Simulation summary

| compound | symmetry | system | functional | result |
|---|---|---|---|---|
| CdBeSiTe₄ | I-4, tetragonal | hydrogen interstitial (Hᵢ) | r2SCAN+rVV10, against HSE06's band edges | donor ionization energy 0.97 eV; acceptor ionization energy 1.09 eV; deepest defect level measured from the nearest band edge 0.97 eV; formation energy of H_i⁺ at the VBM 0.74 eV |
| SrZr₂N₃ | P-3m1, trigonal | - | DFT (r2SCAN) | enthalpy of formation -1.70 eV/atom |
| PbLa₃Sb₄Se₄S₈ (20-1) surface | Pm, monoclinic | - | r2SCAN+rVV10 | E_surf 0.43 J m-2 |
| GeTa13Mo7Se39 | Pm | - | DFT (r2SCAN) | cell volume per atom 22.8 Å³ per atom |
| RuIr₈(NH₃)₂(AsS)₈(S₂) | P2₁/c, monoclinic | - | rev-vdW-DF2 | exfoliation energy normalised by in-plane area 17.9 meV/Å² |
| Hg₃O(AsO₄) | P2₁/c, monoclinic | - | DFT (r2SCAN) | cell volume per atom 15.9 Å³ per atom |
| Fe2SbAs3 | P21 | - | hybrid DFT (HSE06) | computed E_gap 0.00 eV |
| Cd₄(NO₃)F₇ (001) surface | C2/m, monoclinic | - | band alignment in G0W0 (on r2SCAN's bands) | E_vac − E_VBM at the G0W0 level 10.25 eV; G0W0 electron affinity 5.93 eV |